formula & space group & case & functional & result \\
\hline
Ba2Sb4SiS10 & P42/mbc & - & r²SCAN+rVV10 shifted to the HSE06 gap & index of refraction at 589 nm for light polarized perpendicular to the c-axis 2.92; refractive index along the c axis at 589 nm 3.07 \\
Ag2Au6Sn intermetallic & C2/m & 119Sn Mössbauer spectrum & r²SCAN & isomer shift at Sn nuclei (CaSnO3 or SnO2 standard) 2.16 mm/s; nuclear quadrupole splitting of Sn 0.40 mm/s; Vzz(Sn) 4.16 ×10²¹ V/m²; asymmetry parameter η of the Sn EFG tensor 0.99 \\
lanthanum cobalt hafnium oxide La2CoHfO6 & P21/c & - & r²SCAN+U & ∂Eg/∂p -11.0 meV/GPa; theoretical volume deformation potential of the band gap aV 1.74 eV; theoretical volume deformation potential of the minimum direct band gap 1.70 eV; logarithmic volume derivative of the magnetic moment 0.01; K 158 GPa \\
C16H30Si2 & P-1 & - & r²SCAN+rVV10 & conduction-band effective mass 23° off the bc-plane normal 9.3 m_e; electron effective mass along an axis tilted 4 degrees from [111] 26 m_e \\
K2AgPbBr5 & Cmc21 & - & r²SCAN+rVV10 & mean Bader effective charge QB of K 0.85 e; mean Bader effective charge QB of Ag 0.45 e; mean Bader effective charge QB of Pb 1.19 e; mean Bader effective charge QB of Br -0.67 e \\
Sc2MgRh & P4/mmm & - & r²SCAN & reflectance (λ = 450 nm) 38 %; reflectance (λ = 550 nm) 51 %; reflectance (λ = 633 nm) 55 %; reflectance (λ = 650 nm) 55 % \\
Ac2OS2 & P21/c & - & r²SCAN & E_f -2.99 eV per atom \\
Sc3Cu4Sn2 intermetallic & P-62m & - & r²SCAN & 11 component of the elastic stiffness tensor in Voigt notation 152 GPa; 12 component of the elastic stiffness tensor in Voigt notation 61.3 GPa; 13 component of the elastic stiffness tensor in Voigt notation 74.9 GPa; 33 component of the elastic stiffness tensor in Voigt notation 154 GPa; 44 component of the elastic stiffness tensor in Voigt notation 61.0 GPa \\
Rb2SnTeS5 & Cmc21 & - & r²SCAN+rVV10 & E_f -0.73 eV per atom \\
Mn6OF11 & C2 & - & r²SCAN+U & 44 component of the elastic stiffness tensor in Voigt notation 24.0 GPa; 55 component of the elastic stiffness tensor in Voigt notation 46.7 GPa; 66 component of the elastic stiffness tensor in Voigt notation 23.2 GPa; 15 component of the elastic stiffness tensor in Voigt notation 1.5 GPa; 25 component of the elastic stiffness tensor in Voigt notation 28.6 GPa; 35 component of the elastic stiffness tensor in Voigt notation 3.2 GPa \\
zirconium sulfide ZrS3 & P21/m & - & r²SCAN+rVV10 & 46 component of the elastic stiffness tensor in Voigt notation 0.8 GPa \\
Y2ZnAl3 & Fmmm & - & r²SCAN & 11 component of the elastic stiffness tensor in Voigt notation 93.6 GPa; 12 component of the elastic stiffness tensor in Voigt notation 48.0 GPa; 13 component of the elastic stiffness tensor in Voigt notation 48.1 GPa; 22 component of the elastic stiffness tensor in Voigt notation 176 GPa; 23 component of the elastic stiffness tensor in Voigt notation 34.2 GPa; 33 component of the elastic stiffness tensor in Voigt notation 180 GPa \\
thorium tungsten nitride Th3WN6 & Cmc21 & - & r²SCAN & cell volume per atom 16.2 Å3/atom \\
silver fluoride Ag5F2 & C2/m & - & r²SCAN & optical absorption per unit volume of a small spherical particle in water between 400 and 700 nm 36 μm²/μm³; optical absorption per unit volume of a small spherical particle in water between 700 and 1350 nm 6.8 μm²/μm³ \\
SrAu2Al2 intermetallic & P4/nmm & - & r²SCAN & Au–Al nearest-neighbor distance 2.59 Å; Sr–Au nearest-neighbor distance 3.43 Å \\
NiAuIn4 intermetallic & P4/mmm & - & r²SCAN & unscreened Drude plasma energy 7.17 eV; lowest principal unscreened plasma frequency 6.74 eV; energy of the lowest plasmon mode 11.53 eV; localized surface plasmon resonance quality factor −ε1/ε2 at 633 nm 0.01; solar absorptance of an opaque sample 28 %; visible light transmittance of a 10 nm film 17 % \\
strontium thorium vanadium oxide SrThV2O8 & I-4m2 & - & r²SCAN & energy above hull (E_hull) 0.0 meV/atom; E_coh 6.54 eV per atom; calculated density 5.12 g cm⁻³; E_form (SOC) -3.227 eV per atom \\
ordered K0.5Na1.5ZnGe & Pm & - & r²SCAN & plasma frequency ωp 0.20 eV; rms electron group velocity at EF 1.70 ×10⁵ m/s; plasma frequency along the direction where it is lowest 0.12 eV; plasma frequency along the direction where it is highest 0.25 eV \\
Sr2AgIn3Al4 intermetallic & P-4m2 & - & r²SCAN & average volume of strontium atoms by Bader partitioning 20.5 Å³; average volume of silver atoms by Bader partitioning 27.5 Å³; average volume of indium atoms by Bader partitioning 33.2 Å³; average volume of aluminum atoms by Bader partitioning 18.6 Å³ \\
Sr2Pt3Zn4Sn & P-4m2 & - & r²SCAN & hyperbolic bandwidth 0.00 eV; average interband ε₂ between 800 and 2500 nm 35 \\
Ti3TeI4Br3 & P3m1 & - & r²SCAN+U+rVV10 & mean Bader effective charge QB of Ti 1.65 e; mean Bader effective charge QB of Te -0.82 e; mean Bader effective charge QB of I -0.55 e; mean Bader effective charge QB of Br -0.64 e \\
calcium palladium platinum boride CaPd2PtB & P4mm & - & r²SCAN & Vzz(Ca) 1.06 ×10²¹ V/m²; asymmetry parameter η of the Ca EFG tensor 0.00; magnitude of the Ca quadrupole coupling constant 1.04 MHz; highest nuclear quadrupole resonance frequency of calcium 0.223 MHz; Vzz(Pd) -5.32 ×10²¹ V/m²; asymmetry parameter η of the Pd EFG tensor 0.83 \\
FrNiPS4 & I4/mcm & - & r²SCAN+rVV10 & theoretical minimum direct energy gap 1.32 eV; theoretical band gap including spin-orbit coupling 1.25 eV; theoretical lowest direct energy gap with spin–orbit effects 1.31 eV \\
Pd2OF2 & I41/amd & - & r²SCAN & 11 component of the elastic stiffness tensor in Voigt notation 102 GPa; 12 component of the elastic stiffness tensor in Voigt notation 18.2 GPa; 13 component of the elastic stiffness tensor in Voigt notation 38.1 GPa; 33 component of the elastic stiffness tensor in Voigt notation 82.7 GPa; 44 component of the elastic stiffness tensor in Voigt notation 6.3 GPa; 66 component of the elastic stiffness tensor in Voigt notation 2.1 GPa \\